Calculated properties

formula  space group  case  method  result
MgAuBi intermetallic  P6$_{3}$/mmc  -  r²SCAN  ρ 10.40 g cm⁻³; average nearest-neighbour interatomic distance 2.980 Å; cell parameter a 5.069 Å; c-axis lattice parameter 6.174 Å; average nearest-neighbor distance at the 12-coordinate Mg site 3.272 Å
K6AsBi  P-6m2  +1% biaxial strain in the (10-10) plane  GGA-PBEsol  mean atomic volume 40.9 A^3/atom
Zn$_{6}$NPBi$_{2}$  Fm$\bar{3}$m  -  PET-OMat-S (machine-learned potential)  lowest zone-centre optic mode frequency (negative when imaginary) -108.5 cm^-1
CaFeSb2O6  R3  -  LAK  maximum local spin moment 3.741 Bohr magnetons